First-principles data

NH2 adsorbed on the Si-terminated TaSi2(10-12) surface pre-covered by 7.9 N nm⁻², in-plane cell area 1.53 nm² by rev-vdW-DF2 (remark: the surface itself rearranges; the search may have missed a lower arrangement of the layer; may include a further rebuilding of the surface) → d(N_ads–Si_surf), shortest 1.82 angstrom, N–H bond distance in the adsorbate 1.03 angstrom